Calculated properties

SnBe$_{2}$SiP$_{4}$ in I$\bar{4}$ | r2SCAN | elastic modulus c$_{11}$ 152 GPa | elastic modulus c$_{12}$ 56.2 GPa | elastic modulus c$_{13}$ 56.8 GPa | elastic modulus c$_{33}$ 151 GPa | elastic modulus c$_{44}$ 76.7 GPa | elastic modulus c$_{66}$ 77.5 GPa
Y$_{3}$NaSiS$_{7}$ in P6$_{3}$ | r2SCAN | elastic modulus c$_{11}$ 120 GPa | elastic modulus c$_{12}$ 38.3 GPa | elastic modulus c$_{13}$ 55.6 GPa | elastic modulus c$_{33}$ 77.6 GPa | elastic modulus c$_{44}$ 45.6 GPa
Sr$_{2}$P$_{6}$O$_{17}$ in P2$_{1}$ | r2SCAN | elastic modulus c$_{46}$ -1.4 GPa
Ag3Ga2AlSe6 in I-4 | r2SCAN | elastic modulus c$_{16}$ 0.2 GPa
Zn2MoO4(TeO3) in P21 | r2SCAN | elastic modulus c$_{44}$ 28.3 GPa | elastic modulus c$_{55}$ 25.1 GPa | elastic modulus c$_{66}$ 29.6 GPa | elastic modulus c$_{15}$ 8.2 GPa | elastic modulus c$_{25}$ 10.6 GPa | elastic modulus c$_{35}$ 9.9 GPa
GaIn$_{3}$P$_{4}$ in P$\bar{4}$3m | r2SCAN | elastic modulus c$_{11}$ 107 GPa | elastic modulus c$_{12}$ 55.4 GPa | elastic modulus c$_{44}$ 50.5 GPa
Zr$_{3}$HfO$_{8}$ in I$\bar{4}$2m | r2SCAN | elastic modulus c$_{11}$ 481 GPa | elastic modulus c$_{12}$ 133 GPa | elastic modulus c$_{13}$ 65.5 GPa | elastic modulus c$_{33}$ 302 GPa | elastic modulus c$_{44}$ 24.0 GPa | elastic modulus c$_{66}$ 71.6 GPa
HfAg$_{2}$F$_{6}$ in P$\bar{6}$2m | r2SCAN | elastic modulus c$_{11}$ 123 GPa | elastic modulus c$_{12}$ 90.8 GPa | elastic modulus c$_{13}$ 57.5 GPa | elastic modulus c$_{33}$ 149 GPa | elastic modulus c$_{44}$ 13.9 GPa